1. BiCuVO₆ [P-1, no. 2]: r2SCAN+rVV10 maximum atomic magnetic moment μ_max 0.66 μ_B, μ_0M 0.00 T, energy gain of the FM state over the most stable alternative spin configuration -1 meV per magnetic atom